Computed values

r²SCAN run on Sr₂NbO₄ (space group I4/mmm, tetragonal), (0 0 1) face (remark: on (001), next to O and Sr) finished: Ea(H₂(g) dissociative adsorption, r2SCAN) = 0.057 eV, r2SCAN TS energy for H₂ dissociation relative to the gas-phase molecule and clean surface = 0.06 eV, DFT-r2SCAN energy of side-by-side H₂ dissociation products = -0.05 eV
r²SCAN run on cotunnite HfO2 (space group Pnma), (011) surface finished: surface energy = 1.41 J/m^2
r²SCAN run on TiZn (space group Fd3̄m, cubic) finished: E_form of the lowest-energy stoichiometric antisite pair = 1.00 eV
r2SCAN+rVV10 run on Hf₃O (space group R3̄c, rhombohedral) finished: B0 = 162 GPa